crystal	symmetry	method	formation energy per atom [eV per atom]
W2SnS8	No. 164	r2SCAN+D3(BJ)	-0.3